4H-SiC (P6_3mc, #186), Mn interstitial, polytype 4H, defect charge +1, defect conc. 1E20/cm3, excl. free-carrier scattering, directional avg.
functional: PBEsol (partly with r2SCAN force constants) + T-matrix and Boltzmann transport
remark: the same calculation in r2SCAN missed its lab check on dopants that give free carriers; the defect's scattering is probably a little low
lattice thermal conductivity at 300 K (with only the defect's force-constant change, as if it had no mass): 317 W/(m K)

pristine β-Si3N4(0001), Hf atom (in Cl3Hf; bonded to 3 Cl, and to 3 N of the surface) of the adsorbed product of the step HfCl4 → HfCl3* + Cl*, 0.67 nm⁻² coverage
functional: HSE06 ΔSCF on r2SCAN+rVV10 geometries
remark: not checked against measurements; the surface is metastable, as it has a lower form; the product may have lower forms; less sure, as electrons probably drifted into a level that the hole pulls down; less sure for a transition metal in a compound
core-level Hf 4f7/2 binding-energy shift (relative to Hf bonded to 4 Cl in gaseous HfCl4): -1.37 eV

amorphous mixed oxide of indium, gallium and zinc in the atomic proportions 1:1:2, O atom (bonded to 1 In, 1 Ga and 2 Zn at 2.02 to 2.11 Å), defect-free quenched configuration #4
functional: HSE06 on r2SCAN geometries
remark: such values missed their lab check; a learned potential made the glass; the sign means little, as η is near 1
quadrupole coupling C_Q of ¹⁷O: 3.77 MHz

α-AlF3(01-12) at the hexacoordinated surface site, ligand transfer F* + SiCl4 → Cl* + SiFCl3, which hands Cl to a top Al atom (originally bonded to 6 F; already with 2 Cl in place of as many F), A = 1.92 nm² per surface cell
functional: RPBE//r2SCAN+rVV10
remark: not checked against measurements
adsorption energy before reaction (negative if bound): 0.41 eV